formula & case & functional & remark & band position (harmonic approximation) [cm^-1] & ν̃_harm with H replaced by ²H [cm^-1] \\
\hline
(101) surface of α-cristobalite SiO2 with 4.9 Q³ silanols/nm² & band of the Si-O stretch of OH bonded to Si and Zn (one mode per cell) at the reacting site after the step Zn-O-H* + Hf(NMe2)4 → Zn-O-Hf(NMe2)3* + HNMe2 (earlier: ZnMe2 binds at O-H and loses Me as CH4, then H2O replaces the grafted group's Me with OH, releasing CH4), lateral cell size 1.6 nm² & r2SCAN+rVV10 & such values missed their lab check in r2SCAN+rVV10; the product may have lower forms & 852 & 854 \\